Calculated properties

HSE06 on r2SCAN geometries predicts that an O atom (bonded to 2 Ga and 1 Zn; 2.69 Å from the defect) at an O vacancy holding two H (charge 0; as two H on metals; the missing O was bonded to 1 In, 1 Ga and 1 Zn; nearest metals Ga at 1.7 Å, Zn at 2.1 Å, In at 2.2 Å, Zn at 3.4 Å and Ga at 3.5 Å) in amorphous InGaZnO_x (In/Ga/Zn molar ratio 2/1/2) (remark: such values missed their lab check; a learned potential made the glass) has a ¹⁷O quadrupolar coupling constant C_Q of 3.21 MHz.

r2SCAN+rVV10 predicts that the reaction Si-O + NH3 → Si-NH2 + H-O of one molecule with one Si-O bond in glassy HfSiO4 (at one 1.59 Å bond picked for a low transition state, with the attacked Si bonded to 4 O, and the leaving O to 1 Si and 1 Hf at an angle of 117° to the bond, at the transition state) (remark: a learned potential made the glass; other bonds change too; the attacked bond doesn't fully break) has a Bader atomic charge Q of the attacked silicon centre of 3.22 e, an AIM charge on the departing oxygen atom of -1.45 e, a net atomic charge of the molecule's N from Bader analysis of -1.46 e and an atoms-in-molecules (AIM) net charge of the transferred hydrogen of 0.69 e.